Calculated properties

| Compound | Symmetry | System | Method | Remark | Result |
|---|---|---|---|---|---|
| amorphous Ga-Zn-O with Ga:Zn = 1:1 | - | Ga atom (bonded to 5 O at 1.86 to 2.06 Å), quenched structure 2, no defects | HSE06 on r2SCAN geometries | such values missed their lab check; a learned potential made the glass | ⁷¹Ga quadrupolar coupling constant C_Q 24.7 MHz |
| a free-standing (100) film of 5 cation layers cut from polar orthorhombic (Pmn21) HfO2 | - | indexed on a 3.4 × 5.1 × 3.8 Å cell, bare | one-shot HSE06 on r2SCAN+rVV10 orbitals and geometries | not checked against measurements; the k-mesh can miss a band edge | ionisation potential averaged over the two faces 6.23 eV; χ (mean of both faces) 1.71 eV; calculated band gap (counting any surface states) 4.5 eV |
| antipolar orthorhombic (Pbca) ZrO2 with Ge on 12.5% of the cation sites, with the dopants clustered on neighbouring sites | - | stress-free, Zr28Ge4O64 cell | PBEsol | not checked against measurements | energy referenced to the polar Pca21 structure 56.4 meV per formula unit |
| ZrO$_{2}$:Sr (Pca2₁, 3.12% cation-site substitution, 1.56% of O sites vacant for charge balance) | - | (111) film, -1% biaxial strain, one Zr$_{31}$SrO$_{63}$ SQS | PBEsol | not checked against measurements | unit-cell dimension a 5.244 Å; lattice parameter b 5.038 Å; unit-cell edge c 5.078 Å |
| parallel bilayer of ZrSe2 with its upper layer shifted 5/12 of the cell's long diagonal from AbC CaB stacking | - | sites lettered from the bottom, anions in capitals, AbC AbC is at 1/3 | r2SCAN+rVV10 | not checked against measurements | stacking energy relative to AbC AbC 13.22 meV per unit cell; distance from the top atomic plane of the lower layer to the bottom atomic plane of the upper layer 3.154 Å |
| bare Ru(0001) surface | - | NH3 adsorbed on a full inhibitor layer of acetic acid (bound by AcOH → C2H3O2* + ½ H2; 7.6 per nm²), 1.57 nm² periodic slab model | transition-state theory on r2SCAN+rVV10 | this method missed its lab check on layers' densities and losses; includes a rearrangement of the surface | Arrhenius activation energy of molecular desorption at 250 °C 0.49 eV; log₁₀ of the Arrhenius prefactor for desorption of the intact molecule, in s⁻¹, at 250 °C 17.7; log10 of the molecular desorption rate constant in s⁻¹ at 150 °C 11.8; log10 of the molecular desorption rate constant in s⁻¹ at 250 °C 12.9 |
| inward N diffusion at Rh(110) | - | from the most stable adsorbed state of N to its most stable absorbed state at depth ≤ 2.15 Å, at 1.6 atoms/nm² | BEEF-vdW on rescaled rev-vdW-DF2 geometries | - | E$_{a}$ (overall, without ZPE) 0.89 eV |
| In-Ga-Zn oxide (amorphous, 5:1:3 metal atomic ratio) | - | O atom (of a hydroxyl; neighbours Ga at 1.96 Å (which has 4 O), In at 2.27 Å (6 O), In at 2.30 Å (6 O); H at 1.001 Å; 1.0 Å from the defect) at interstitial H (charge +1; as a hydroxyl; nearest metals Zn at 2.4 Å, In at 2.6 Å, Ga at 2.6 Å, In at 2.8 Å and In at 3.1 Å), broadening of 1 eV, energy axis shifted so the ZnO peak matches experiment | LAK with a full core hole on r2SCAN geometries | not checked against measurements; a learned potential made the glass | σ$_{peak}$ (O K-edge absorption, 1st of 2 peaks) 1.08 Mb; O K-edge XANES peak height (absolute cross section, 2nd of 2 peaks) 1.34 Mb |
| gaseous AlHMe | - | name: hydrido(methyl)aluminium | ωB97M-V without VV10//ωB97X-D3(BJ) | not checked against measurements | average static electronic dipole polarizability 8.41 Å3 |
| isolated system of one neutral bromine atom and one neutral hafnium atom | - | lowest electronic state found, relative to the separated-atom limit | scalar-relativistic Hartree-Fock | not checked against measurements; lacks spin-orbit coupling, which matters here | interatomic potential energy U(r) at r = 1.1 Å 135.3 eV; interatomic potential energy U(r) at r = 1.2 Å 89.80 eV; interatomic potential energy U(r) at r = 1.3 Å 60.35 eV; interatomic potential energy U(r) at r = 1.4 Å 40.28 eV; interatomic potential energy U(r) at r = 1.5 Å 26.28 eV; interatomic potential energy U(r) at r = 1.6 Å 16.66 eV |
| the reaction Mo(CH2CHCH2)* + H* → Mo* + CH3CHCH2* on Mo(110) | - | - | RPBE//rev-vdW-DF2 | - | E$_{act}$ vs. separately adsorbed reactants 1.10 eV |
| regular zirconium-oxygen bond near the interface of amorphous ZrO$_{2}$ on amorphous SiO$_{2}$ | - | 2.1 Å into the amorphous ZrO2 from interface 1, total charge 0, reaction: Zr-O + H2O → Zr-OH + H-O | r2SCAN+rVV10 | one path at one site in one model; the bonds that change differ from those named; an end point may not be fully relaxed; may include a change elsewhere in the stack; the path dips below its end; not checked against measurements | ΔE = E$_{final}$ − E$_{initial}$ 1.27 eV |
| gaseous SiEtCl2⁺ | - | singlet, cation of: dichloro(ethyl)silicon | ωB97X-D3(BJ) | - | zero-point energy correction 1.905 eV |
| Al(C2H5)2Br adsorbed on Al-terminated γ-TiAl(110) | - | - | detailed balance with unit sticking on rev-vdW-DF2 | this method missed its lab check on binding energies; some starts fell apart, so it may be short-lived | desorption rate constant at 200 °C, log10(k/s⁻¹) 2.5; desorption rate constant at 300 °C, log10(k/s⁻¹) 5.2; desorption rate constant at 400 °C, log10(k/s⁻¹) 7.1 |
| In-Ga-Zn oxide (amorphous, 4:2:3 metal atomic ratio) | - | In atom (bonded to 6 O; 3.71 Å from the defect) at an O vacancy holding one H (charge -1; as H on metal; the missing O was bonded to 3 In and 1 Zn; nearest metals In at 1.9 Å, In at 2.2 Å, In at 2.2 Å, In at 2.4 Å and Zn at 2.9 Å) | HSE06 on r2SCAN geometries | such values missed their lab check, which had only other elements; a learned potential made the glass; it may ionize in a larger cell; metals trap two of the electrons, and in HSE06 such forms are almost never as stable as charge +1 | indium-115 quadrupolar coupling C_Q 66 MHz |
| indium gallium zinc oxide (ZnInGaO$_{4}$) | R3m, #160 | Rh$_{Zn}$ defect | r2SCAN | - | net atomic charge of Rh from Bader analysis, defect charge state +3 1.73 e; net atomic charge of Rh from Bader analysis, defect charge state +2 1.54 e; net atomic charge of Rh from Bader analysis, defect charge state +1 1.33 e; net atomic charge of Rh from Bader analysis, defect charge state 0 0.98 e |
| Pt substitutional at the Mo site of freestanding single-layer 2H-MoTe$_{2}$ | - | - | dielectric-dependent range-separated hybrid r2SCAN | such values missed their lab check | E(+/0) - E$_{VBM}$ 0.55 eV; E$_{CBM}$ - E(+/0) 1.35 eV; ε(+1/0) vs. vacuum -4.85 eV; E(0/-) - E$_{VBM}$ 1.27 eV; E$_{CBM}$ - E(0/-) 0.64 eV; ε(0/-1) vs. vacuum -4.13 eV |
| zinc telluride (ZnTe) | - | Ag$_{Zn}$ defect | r2SCAN+rVV10 | - | number of unpaired spins in charge state 0 1; number of unpaired spins in charge state -1 0.0; μ_Ag in the PAW sphere at defect charge state q = 0 0.07 μB |
| iridium (Ir) | - | diffusion of the Ga$_{Ir}$-Va$_{Ir}$ complex, path: the lowest for long-range travel | r2SCAN | the same calculation in PBEsol missed its lab check | lowest principal value of the elastic dipole difference, saddle point minus orientation-averaged ground state (positive = expansive) -1.9 eV; second-largest eigenvalue of the migration dipole tensor P$_{sad}$ − ⟨P$_{gs}$⟩, ground state averaged over its orientations, positive sign for dilation 3.9 eV; maximum eigenvalue of the elastic dipole difference P$_{saddle}$ − ⟨P$_{gs}$⟩, with ⟨ ⟩ the average over orientations (positive = expansive) 15.6 eV |
| aqueous cleavage of the Si-N bond of Si(NH2)3-NH2 (a cluster model of silicon nitride) by HO2⁻ (keeping its O-O bond) | - | associative attack at 1 molar etchant, with 3 more water molecules included explicitly | ωB97M-V/C-PCM//B3LYP-D4 | this method missed its lab check | free energy of the pre-reaction complex with respect to the isolated reactants at 25 °C 28.6 kJ/mol; activation free energy from the separated reactants to the first transition state (Si–O bond formation) at 25 °C 62.2 kJ/mol; Gibbs free energy at 25 °C of adduct intermediate Int1 referenced to the infinitely separated reactants 42.3 kJ/mol; relative Gibbs energy of the adduct INT2 (25 °C, separated reactants as zero) 25.5 kJ/mol; Gibbs free energy change for forming the third intermediate (adduct) from the isolated reactants at 25 °C 28.1 kJ/mol; Gibbs free energy change from the isolated reactants to transition state 3 (silicon–nitrogen bond scission) at 25 °C 26.3 kJ/mol |
| Th at the coincidence interface of Ir(111) with bcc Ta(110) | - | one solute atom per 0.77 nm², matched at 6:5 surface cells, rotated by 19.5°, Ta strained by 0.8% and -1.3% | r2SCAN | not checked against measurements; an idealized interface, with no sites tried inside the Ta | E$_{seg}$ at the most favorable segregation site, relative to a substitutional site in bulk Ir (negative if bound) -0.71 eV |
| reaction (EtCp)* → cyclo[C(CHCH3)CHCHCHCH]* + H* on Al/Ir-terminated IrAl(110) | - | - | harmonic transition-state theory on r2SCAN+rVV10//rev-vdW-DF2 | the same calculation in rev-vdW-DF2 missed its lab check on barriers | decadic logarithm of the forward rate coefficient in s⁻¹ at 200 °C 12.3; decadic logarithm of the forward rate coefficient in s⁻¹ at 300 °C 12.4; decadic logarithm of the forward rate coefficient in s⁻¹ at 400 °C 12.4; log₁₀(k_−1/s⁻¹), reverse step, per site with θ = 1 for each reacting adsorbate, T = 300 °C 6.1 |
| bixbyite In2O3 | Ia-3 | Zn on In's site next to interstitial H, charge +1, spin 1/2, on the In site with 6 O at a mean 2.19 Å, about C1 symmetry, nucleus: In with 6 O at 2.13 to 2.29 Å, 4.79 Å from the atom with the most spin | r2SCAN on HSE06 geometries | the sign means little, as η is near 1 | e²Qq/h of ¹¹⁵In -92.5 MHz |
| silicon (Si) | - | Sb$_{Si}$–N$_{i}$ center, charge +1, spin 1/2, about Cs symmetry, nucleus: Si with 1 N at 1.77 Å and 3 Si at 2.33 to 2.44 Å, 3.04 Å from the atom with the most spin | PBEsol on HSE06 geometries | sensitive to the k-mesh; the isotropic part lacks core polarization | isotropic ²⁹Si hyperfine parameter A$_{iso}$ -54.4 MHz; ²⁹Si anisotropic HFCC A$_{aniso}$ (A∥ = A$_{iso}$ + 2A_aniso) -1.61 MHz |